{"formula": "pristine rhodium (111) substrate", "case": "surface Rh atom (bonded to 9 Rh, and to Hf of the adsorbate; level with the adsorbate-free surface's top heavy atom) beside intact adsorbed HfCl4, surface concentration Γ = 1.01 nm⁻²", "xc": "r²SCAN+rVV10", "shortest Rh–Rh bond [Å]": 2.62, "largest bonded Rh–Rh distance [Å]": 2.80, "bond length between surface Rh and adsorbate Hf [Å]": 2.47}